Calculated properties

* amorphous Ga2O3, O atom (bonded to 3 Ga; 2.67 Å from the defect) (the higher in coupling of 2 such) at an O vacancy holding two H (charge 0; as two H on metals; the missing O was bonded to 3 Ga; nearest metals Ga at 1.8 Å, Ga at 1.8 Å, Ga at 2.5 Å, Ga at 3.1 Å and Ga at 3.5 Å): DFT-r2SCAN (remark: such values missed their lab check; a learned potential made the glass) ¹⁷O quadrupole coupling constant (C_Q) 5.73 MHz, EFG asymmetry parameter η 0.43
* InGaZnO4 in a low-density amorphous state at 4.75 g/cm³, O atom (bonded to 2 In, 1 Ga and 1 Zn at 1.89 to 2.23 Å), pristine, quenched model 8: LAK on r²SCAN geometries (remark: such values missed their lab check; a learned potential made the glass) ¹⁷O quadrupole coupling constant (C_Q) -1.33 MHz